DFT results

O7SrW2 in P1, #1 was studied in r2SCAN meta-GGA, where its density equals 6.60 g/cm^3, its formation energy with respect to competing phases equals 48 meV atom⁻¹ and its E_coh per atom equals 6.37 eV per atom. Within r2SCAN meta-GGA, CoTe2 in P-3m1 is found to have a shear modulus G of 21 GPa and a Young's modulus of 53 GPa.